| Crystal | Space group | Method | Result |
|---|---|---|---|
| In₂CrZr₆ | P-62m | r2SCAN + SOC | orbital moments (spins along a, Cr) -0.032 μB; orbital moments (spins along [120], Cr) -0.031 μB |
| Sn₆Ag₃Li₁₇ | P31m | r²SCAN | mean Bader basin volume (Li) 4.0 Å³; mean Bader basin volume (Ag) 31.6 Å³; mean Bader basin volume (Sn) 52.2 Å³ |
| VK₃O₂S₂ | P2₁/c | r2SCAN shifted to the HSE06 gap | refractive index at long wavelengths 1.90; electronic permittivity 3.59; refractive index at 589 nm 1.98; birefringence at long wavelengths 0.117; birefringence at 589 nm 0.175; Abbe number 13 |
| Al₃Pd₇ | C2/m | r²SCAN | unscreened plasma energy of free electrons 4.28 eV; least unscreened plasma energy over polarisations 3.51 eV; plasmonic quality −ε1/ε2 at 633 nm 0.31; sunlight absorbed by an opaque piece 36 %; daylight through a 10 nm film 24 %; mean interband ε2 from 800 to 2500 nm 44 |
| BiGa₂Au₂ | I4/mmm | r²SCAN | width of hyperbolic range 0.00 eV; mean interband ε2 from 800 to 2500 nm 57 |
| Na₂Cu(CO₃)₂·3H₂O | P2₁/c | r2SCAN+rVV10 | electron density of states mass 8.1 m_e; effective density of conduction states at 300 K 5.7e+20 per cm³; distance to the next conduction band of its spin 0.00 eV; distance to the conduction bottom of the other spin 2.61 eV; hole mass 18 m_e; hole density of states mass 14 m_e |
| RaGdAuSe3 | Cmcm | r2SCAN+rVV10 | volume 27.6 Å³/atom |
| Fe₂MnCr | F-43m | r²SCAN | states at the Fermi level per eV per atom of its element (Cr 3d) 0.40; states at the Fermi level per eV per atom of its element (Mn 3d) 0.20; states at the Fermi level per eV per atom of its element (Fe 3d) 0.21 |
| VMgSi₂O₆ | C2/c | r2SCAN+U shifted to the HSE06 gap | refractive index at 589 nm (at 9° from a) 1.70; refractive index at 589 nm (along b) 1.71; refractive index at 589 nm (nearly perpendicular to the ab plane) 1.72 |
| Th2Zn17 | R-3m | r²SCAN | reflectance (450 nm) 68 %; reflectance (550 nm) 69 %; reflectance (633 nm) 66 %; reflectance (650 nm) 66 % |
| Sn₃AsSCl | P2₁/m | r2SCAN+rVV10 | quadrupole coupling size (S) 4.82 MHz; highest NQR line (S) 2.71 MHz; field gradient Vzz (Cl) -4.13 ×10²¹ V/m²; field gradient's asymmetry (Cl) 0.15; quadrupole coupling size (Cl) 8.15 MHz; highest NQR line (Cl) 4.09 MHz |
| Co₄Ge₅ | P-4c2 | r²SCAN | magnetisation 0.001 T; spin polarisation at Fermi level -14 % |